Computed values

- CaZnOS in P63mc: HSE06 n-type Fermi surface complexity factor Nv*K* from HSE06 1, minimum eigenvalue of the electron effective mass tensor at the HSE06 level 0.26 mₑ, me* (HSE06, heaviest direction) 0.36 mₑ, minimum vertical separation between the two lowest conduction bands near the CBM (HSE06) 0.64 eV, assured Fermi surface complexity factor for electrons from HSE06 1, assured electron DOS mass mde calculated with the HSE06 hybrid functional 0.28 mₑ
- gallium monophosphide (GaP): HSE06 n-type Fermi surface complexity factor Nv*K* from HSE06 8, minimum eigenvalue of the electron effective mass tensor at the HSE06 level 0.35 mₑ, me* (HSE06, heaviest direction) 0.35 mₑ, minimum vertical separation between the two lowest conduction bands near the CBM (HSE06) 0.29 eV, assured Fermi surface complexity factor for electrons from HSE06 8, assured electron DOS mass mde calculated with the HSE06 hybrid functional 1.40 mₑ
- barium tritelluride (BaTe3) in P-42_1m: HSE06 n-type Fermi surface complexity factor Nv*K* from HSE06 1.8, minimum eigenvalue of the electron effective mass tensor at the HSE06 level 0.54 mₑ, me* (HSE06, heaviest direction) 1.04 mₑ, minimum vertical separation between the two lowest conduction bands near the CBM (HSE06) 0.24 eV, assured Fermi surface complexity factor for electrons from HSE06 1.8, assured electron DOS mass mde calculated with the HSE06 hybrid functional 0.95 mₑ
- ordered GeTe0.75Se0.25 in P2/c: HSE06 n-type Fermi surface complexity factor Nv*K* from HSE06 8.9, minimum eigenvalue of the electron effective mass tensor at the HSE06 level 0.05 mₑ, me* (HSE06, heaviest direction) 1.11 mₑ, minimum vertical separation between the two lowest conduction bands near the CBM (HSE06) 0.01 eV, assured Fermi surface complexity factor for electrons from HSE06 6.8, assured electron DOS mass mde calculated with the HSE06 hybrid functional 0.40 mₑ